Calculated properties

PBE0-D3(BJ) run on gas-phase reaction PF2 → PF + F finished: reactant P-F distance to the leaving group = 1.585 Å, Wiberg-Mayer bond order to the leaving group (total) = 0.80, relaxed force constant of the cleaved bond, before cleavage = 503 N/m, total Bader charge of the departing ligand in the reactant complex = -0.81 e, unrelaxed electronic dissociation energy = 493 kJ/mol